Simulation summary

Crystal; Space group; Case; Theory; Calculated bandgap energy [eV]; experimental value
V3Mn2ReCo3Pt3; P-1; biaxially strained by +1.5% in the (100) plane; PBEsol+DMFT; 0.00; -
Na2BeGeP2; P3m1; -; HSE06; 1.85; -
RhPt3; P4/nmm; -; r2SCAN; 0.00; -
Sb6SeS5; P1; at a pressure of 2 GPa; LDA; 0.00; -
Kr; P63/mmc; +1% uniaxial strain along [1-100]; TASK; 11.43; unstrained Kr (solid): band gap = 11.6 eV (ionization to conduction band bottom)
Zn2AlNS2; Cmc21; -; BLYP; 2.49; -
Ag3SH2; Immm; lattice parameters set to Ag3SF2 values; MGGAC; 0.00; -
WTaPd4; P4/mmm; -; PBEsol; 0.00; -
Cs2Rb2HgSb2; R-3m; lattice parameters set to Cs2K2HgSb2 values; DD-RSH-CAM; 1.77; -
TcOF4; C2/c; -; r2SCAN; 0.00; -
SrMgO4; C2; biaxially strained by +1% in the (100) plane; HSE06; 4.88; -
NbVPd10; C2/m; -; PBEsol+DMFT; 0.00; -